r2SCAN+rVV10 run on tetragonal Hf0.5Zr0.5O2 (P42/nmc) whose cation sites are 3.12% La and 3.12% Al and whose O sites are 1.56% vacant for charge compensation, fully relaxed Hf15Zr15LaAlO63 supercell, one special quasi-random structure (remark: this method missed its lab check; the tetragonal cell is distorted, and is tetragonal only on average) finished: total energy difference with respect to the polar Pca2_1 polymorph = 4.3 meV per formula unit
DFT (LDA) run on monoclinic (P21/c) Hf0.5Zr0.5O2 with Ge on 6.25% of the cation sites and uncompensated vacancies on 1.56% of the O sites, stress-free, one quasi-random Hf15Zr15Ge2O63 cell (remark: not checked against measurements) finished: total energy difference with respect to the polar Pca2_1 polymorph = -38.1 meV per formula unit
DFT (PBEsol) run on P42/nmc tetragonal ZrO2, Bi on 12.5% of cation sites, compensating O vacancies on 3.12% of O sites, fully relaxed Zr28Bi4O62 supercell, one special quasi-random structure (remark: the same calculation in r2SCAN+rVV10 missed its lab check) finished: total energy difference with respect to the polar Pca2_1 polymorph = -24.2 meV per formula unit
DFT (r2SCAN) run on antipolar orthorhombic (Pbca) ZrO2 with Y on 3.12% of the cation sites and Nb on 3.12% of the cation sites, stress-free, one quasi-random Zr30YNbO64 cell (remark: not checked against measurements) finished: total energy difference with respect to the polar Pca2_1 polymorph = -9.8 meV per formula unit
r2SCAN+rVV10 run on tetragonal P42/nmc phase of ZrO2 with 6.25% Ge on cation sites, the dopants filling neighbouring cation planes one after another, planes normal to the polar phase's c axis, unstrained Zr30Ge2O64 supercell (remark: this method missed its lab check) finished: total energy difference with respect to the polar Pca2_1 polymorph = -27.9 meV per formula unit
r2SCAN+rVV10 run on tetragonal (P42/nmc) Hf0.5Zr0.5O2 with La on 12.5% of the cation sites and compensating vacancies on 3.12% of the O sites, stress-free, one quasi-random Hf14Zr14La4O62 cell (remark: this method missed its lab check; the tetragonal cell is distorted, and is tetragonal only on average) finished: total energy difference with respect to the polar Pca2_1 polymorph = -29.7 meV per formula unit
DFT (r2SCAN) run on t-phase ZrO2 (space group P42/nmc) with 3.12 cation% In and 3.12 cation% Nb, fully relaxed Zr30InNbO64 supercell, one special quasi-random structure (remark: the same calculation in r2SCAN+rVV10 missed its lab check) finished: total energy difference with respect to the polar Pca2_1 polymorph = 28.1 meV per formula unit
DFT (PBEsol) run on monoclinic (P21/c) ZrO2 with La on 6.25% and Ge on 3.12% of cation sites and compensating vacancies on 1.56% of O sites, fully relaxed Zr29La2GeO63 supercell, one special quasi-random structure (remark: not checked against measurements) finished: total energy difference with respect to the polar Pca2_1 polymorph = -31.4 meV per formula unit
HSE06 on r2SCAN+rVV10 geometries run on non-polar orthorhombic (Pbcn) HfO2 with Ga on 12.5% of the cation sites and Ta on 12.5% of the cation sites, stress-free, one quasi-random Hf24Ga4Ta4O64 cell (remark: not checked against measurements) finished: total energy difference with respect to the polar Pca2_1 polymorph = -56.8 meV per formula unit
DFT (PBEsol) run on tetragonal Hf0.5Zr0.5O2 (P42/nmc) whose cation sites are 3.12% La and 3.12% Y and whose O sites are 1.56% vacant for charge compensation, fully relaxed Hf15Zr15LaYO63 supercell, one special quasi-random structure (remark: the same calculation in r2SCAN+rVV10 missed its lab check; the tetragonal cell is distorted, and is tetragonal only on average) finished: total energy difference with respect to the polar Pca2_1 polymorph = 17.3 meV per formula unit
r2SCAN+rVV10 run on t-phase ZrO2 (space group P42/nmc) with 3.12 cation% Gd and 3.12 cation% Ta, fully relaxed Zr30GdTaO64 supercell, one special quasi-random structure (remark: this method missed its lab check) finished: total energy difference with respect to the polar Pca2_1 polymorph = 23.5 meV per formula unit
r2SCAN+rVV10 run on tetragonal (P42/nmc) Hf0.5Zr0.5O2 with Lu on 12.5% of the cation sites and Ta on 12.5% of the cation sites, stress-free, one quasi-random Hf12Zr12Lu4Ta4O64 cell (remark: this method missed its lab check) finished: total energy difference with respect to the polar Pca2_1 polymorph = 20.5 meV per formula unit
DFT (PBEsol) run on monoclinic (P21/c) HfO2 with La on 3.12% of the cation sites, Gd on 3.12% of the cation sites and compensating vacancies on 1.56% of the O sites, stress-free, one quasi-random Hf30LaGdO63 cell (remark: not checked against measurements) finished: total energy difference with respect to the polar Pca2_1 polymorph = -39.4 meV per formula unit
r2SCAN+rVV10 run on antipolar orthorhombic (Pbca) Hf0.5Zr0.5O2 with Mg on 6.25% of the cation sites and compensating vacancies on 3.12% of the O sites, stress-free, one quasi-random Hf15Zr15Mg2O62 cell (remark: not checked against measurements) finished: total energy difference with respect to the polar Pca2_1 polymorph = -11.7 meV per formula unit
HSE06 on r2SCAN+rVV10 geometries run on Lu,Nb:HfO2, orthorhombic Pbcn, 3.12% Lu + 3.12% Nb on cation sites, fully relaxed Hf30LuNbO64 supercell, one special quasi-random structure (remark: not checked against measurements) finished: total energy difference with respect to the polar Pca2_1 polymorph = -6.6 meV per formula unit
r2SCAN+rVV10 run on monoclinic (P21/c) Hf0.5Zr0.5O2 with Sm on 12.5% of the cation sites and compensating vacancies on 3.12% of the O sites, stress-free, one quasi-random Hf14Zr14Sm4O62 cell (remark: not checked against measurements; the polar phase is strongly distorted) finished: total energy difference with respect to the polar Pca2_1 polymorph = -9.2 meV per formula unit